tBuNHNH2 adsorbed on α-cristobalite SiO2(101) with 4.9 single silanols per nm², coverage 0.61 per nm², intact / r2SCAN+rVV10 (remark: this method missed its lab check) / adsorption energy (negative if bound): -1.06 eV
H₂ on acac-precovered Ru(0001) (1.9 acac/nm²), 1.59 nm² cell, acac: acetylacetonate / r2SCAN+rVV10//rev-vdW-DF2 (remark: the same calculation in rev-vdW-DF2 missed its lab check on clean surfaces; an adsorbed state may be short-lived) / adsorption energy (negative if bound): -0.56 eV